DFT results

- Cd3HgS3Se [Cm], (010) surface, 10.4 Å film: vdW-DF2 CBM depth below vacuum 4.98 eV
- Al1 Fe2, (0001)-oriented film, approximately 10 Å thick, {111} in cubic notation: PBEsol magnetic moment 1.42 Bohr magnetons per atom
- Fe4 Mo1 Pt6 W1 [I4/mmm]: r2SCAN theoretical electronic band gap 0.00 eV
- Mn2 S6 Ta1 [C2/m], neutral missing Mn atom (VMn), 27-site supercell, all Δμ = 0 relative to the elemental phases: PET-OMat-S (machine-learned potential) (remark: doubtful: it includes the strain energy of another functional's geometry) defect formation energy 3.62 eV
- RuAgF6 [P-31c], Fe substituting for Ru, 1 in 6: r2SCAN energy of substitution -0.45 eV
- Ir1 Nb2 Pd1 Si2 [Pmc2$_1$]: LDA N(E) within ~0.4 eV of E$_F$ 0.508 states/eV per atom
- K2NiF4-type Sr$_2$CrO$_4$: PBEsol magnetic moment 0.28 Bohr magnetons per atom
- Mg1 Mn2 O8 [P$\bar{3}$m1], ultrathin sheet, layer count 1: r2SCAN+D3(BJ) (remark: doubtful) conduction-band effective mass 5.16 m₀
- Eu1 F3 [Pnma], (100) surface plane, 9.9 Å thick: PBEsol highest spin moment of any atom 5.984 μ_B
- Rh5PtAl6 [C2/m]: PBEsol N(E) within ~0.4 eV of E$_F$ 0.320 states/eV per atom
- SnSbAs2 [R3m], Bi substituting for Sn, 1 in 7: rVV10 N(E) within ~0.4 eV of E$_F$ 0.447 states/eV per atom
- Ge1 Mg2 O6 Si1 [C2/m]: HSE06 D$_{calc}$ 4.755 g/cc, average nearest-neighbor distance 1.866 Å, lattice parameter a 9.209 Å, lattice constant b 2.742 Å, c-axis length 6.787 Å, β (conventional cell) 91.52 °
- Au1 Hf2 Rh2 [P4/mbm]: MACE-MPA-0 (machine-learned potential) bulk modulus B$_0$ 147 GPa
- Cu1 Sb1 Ti1 [I4/mmm], (001) surface plane, 20.1 Å thick: PET-MAD-S 1.6 (machine-learned potential) E$_{surf}$ 0.94 J/m^2
- Ag3 Cu1 In8 [P422], neutral missing In atom (VIn), 24-atom supercell: BEEF-vdW N(E) within ~0.4 eV of E$_F$ 0.412 states/eV per atom
- Sc2 Y1 Zn1 [P4/mmm], substitutional Ga on the Zn site (GaZn), 1 in every 8 substituted: LDA N(E) within ~0.4 eV of E$_F$ 1.310 states/eV per atom
- Ca2 Ni1 [Pnma], (010) surface plane, 9.9 Å thick: LDA N(E) within ~0.2 eV of E$_F$ 0.880 states/eV per atom
- YAuAgIn [F-43m]: PET-OMAD-S (machine-learned potential) shear modulus (VRH average) 25.15 GPa, E$_{VRH}$ 69.10 GPa, elastic tensor component C$_{11}$ 108.3 GPa, elastic tensor component C$_{12}$ 82.86 GPa, elastic tensor component C$_{44}$ 39.53 GPa, Voigt-Reuss-Hill Poisson ratio ν$_{VRH}$ 0.374
- Pt1 Zn3, (100)-oriented film, thickness ≈ 8 Å, Ni substituted for the outermost Pt: HISS theoretical electronic band gap 0.00 eV
- KNa2P [Pmmn], (100) surface, 14.7 Å film: PBEsol+D3(BJ) (remark: doubtful: it includes the strain energy of another functional's geometry) E$_{surf}$ 0.69 J/m^2
- Fe3 Ni4 Pd1 Pt4 [Pm], neutral missing Fe atom (VFe) (next to 5 Ni and 7 Pt), 24-atom supercell: PBEsol mean outward relaxation of the nearest neighbours around the defect -0.007 Å, largest host-atom relaxation distance 0.048 Å
- Ho1 Mn2 Si2 [I4/mmm], substitutional Ge on the Si site (GeSi), Ge doping level: 25%: r2SCAN (remark: doubtful: the cell isn't fully relaxed) N(E) within ~0.4 eV of E$_F$ 0.760 states/eV per atom, degree of spin polarisation around E$_F$ -8.58 %, net magnetic moment of the simulation cell (spin only) 9.129 μ_B, highest spin moment of any atom 4.039 μ_B
- Ca4 In1 Sb1 [P4/mmm]: r2SCAN+D3(BJ)-ATM N(E) within ~0.4 eV of E$_F$ 0.338 states/eV per atom
- Ag1 In2 Ni2, (11$\bar{2}$0)-oriented film, film thickness ~9 Å: r2SCAN N(E) within ~0.2 eV of E$_F$ 0.594 states/eV per atom
- Al3 Cu1 Ti2 [P6$_3$/mmc]: EAM (force field) (remark: doubtful: it relaxed to a cell whose proportions differ from the given one's by over 8%) elastic tensor component C$_{44}$ 19.13 GPa, highest Γ-point phonon frequency of the simulation cell 423.3 cm^-1, Voigt-Reuss-Hill Poisson ratio ν$_{VRH}$ 0.362, speed of sound (longitudinal, polycrystalline) 4.908 km s⁻¹, shear sound speed (polycrystalline) 2.281 km s⁻¹, θ$_D$ from the mean sound velocity 302.9 K
- orpiment (As$_2$S$_3$), substitutional Sb on the S site (SbS) (site 1 of 3), 1 in every 24 substituted: r2SCAN+D3(BJ) lattice parameter a 4.320 Å, lattice constant b 9.611 Å, c-axis length 12.28 Å, average bond length at the dopant site (2 nearest neighbors) 2.680 Å, relative change in volume per atom 1.321 %
- Cu2 Nb1 Si4 Zr1 [P4mm], substitutional Sc on the Zr site (ScZr), 1 in every 4 substituted: WC N(E) within ~0.4 eV of E$_F$ 0.258 states/eV per atom
- Cd2 Pb2 Se5 Sn1 [R$\bar{3}$m]: HSE06 theoretical electronic band gap 0.85 eV
- Fe1 Ir1 Ti2 [Fm$\bar{3}$m], substitutional Ni on the Fe site (NiFe), 1 in every 8 substituted: PET-OMat-S (machine-learned potential) energy of substitution 0.13 eV
- Ir7 Rh2 [P$\bar{3}$1m]: r2SCAN+SOC N(E) within ~0.2 eV of E$_F$ 0.965 states/eV per atom
- Al1 In1 Sb2 [P$\bar{4}$m2], (100) surface plane, 15.7 Å thick: HSE06 average nearest-neighbor distance 2.725 Å, geometric slab thickness excluding atomic radii 14.27 Å, min. internuclear distance 2.632 Å
- As1 Ga1 In5 N1 P4 [R3]: PET-OMAD-S (machine-learned potential) shear sound speed (polycrystalline) 2.507 km s⁻¹, θ$_D$ from the mean sound velocity 293.4 K